Simulation summary

Calculations on Rb2YPuO6 in Fm-3m with DFT-r2SCAN yield a computed minimum direct band gap of 2.08 eV and a computed Eg^SOC of 1.60 eV.
With DFT-r2SCAN, we obtain for HgCu2GeSeS3 in Cm a hole effective mass at 6° from the normal to the bc plane of 0.55 m_e, a hole effective mass along b of 0.87 m_e and an effective mass of holes at 6° to the c-axis of 1.5 m_e.
Calculations on MgCsPS4 in P21/m with r2SCAN + spin-orbit coupling yield a hole-band spin splitting of 0.00 meV, a valence-band spin-splitting coefficient α of 0.00 eV Å, a SOC-induced conduction-band spin splitting of 0.00 meV and a conduction-band spin-splitting coefficient α of 0.00 eV Å.
With DFT-r2SCAN, we obtain for FeMoBaP2 in I-4m2 a free-carrier plasma energy without interband screening of 2.53 eV, a minimum unscreened ħω_p over polarizations of 1.30 eV, a lowest plasmon energy of 13.80 eV, an αs (opaque sample) of 56 %, a luminous transmittance T_lum for a 10 nm thin film of 33 % and a spectral width of the hyperbolic regime of 0.01 eV.